Calculations on CuHfTaZr (space group I4/mmm) with r²SCAN (remark: doubtful: the cell and its end members may not have kept one structure) yield an energy of mixing ΔE_mix (reference states: HfZr2Cu and HfTa2Cu, both in space group P4/mmm) of 37.96 meV per atom.